According to r²SCAN, Ag3Au5S4 (R-3m, #166) has an incompressibility of 45 GPa.
According to r²SCAN, Pb3Ga4Al6HfO20 (C2/m) has an incompressibility of 116 GPa.